HSE06, with r2SCAN's spin-orbit correction predicts that HgGaAlGeAs4 [I-4] (wavelength: 940, thickness: 600, diameter: 5, bias: 1.2, gap: HSE06, bands: hse06) has a computed energy gap of the photodiode's absorbing layer of 0.78 eV. HSE06, with r2SCAN's spin-orbit correction predicts that SrLaGa3O7 [Cmm2] (wavelength: 193, thickness: 1200, diameter: 40, bias: 3, gap: HSE06, bands: semilocal) has a computed energy gap of the photodiode's absorbing layer of 5.04 eV. HSE06, with r2SCAN's spin-orbit correction gives IrP2 [Fdd2] (wavelength: 630, thickness: 600, diameter: 10, bias: 0.5, gap: HSE06, bands: semilocal) a computed energy gap of the photodiode's absorbing layer of 1.09 eV. HSE06, with r2SCAN's spin-orbit correction predicts that Ga2GeAs2 [Imm2] (wavelength: 850, thickness: 800, diameter: 10, bias: 2.8, gap: HSE06, bands: hse06) has a computed energy gap of the photodiode's absorbing layer of 1.13 eV.